First-principles data

r²SCAN run on InGaZnO4 in the amorphous state, Zn atom (bonded to 4 O; 2.46 Å from the defect) at interstitial H (charge +1; as a hydroxyl; nearest metals Zn at 2.3 Å, Zn at 2.5 Å, In at 2.5 Å, In at 2.6 Å and In at 2.8 Å) (remark: not checked against measurements; a learned potential made the glass; without the cell's charged background, about 0.2 eV higher per unit of positive charge; with the core hole its sign may differ) finished: initial-state Zn 1s binding-energy shift (relative to its element's mean in the defect-free film) = -0.08 eV, initial-state Zn 1s binding-energy shift (relative to the same atom without the defect) = 0.20 eV
HISS run on alpha-quartz SiO2 [P3221], Te on O's site, net spin 2 μB at charge +2 and 1 μB at charge +1, in a metastable form at charge +2 (remark: such values missed their lab check) finished: vertical emission energy if radiative (electron capture at charge +2) = 4.89 eV, vertical photoionization energy (hole release from charge +2) = 4.09 eV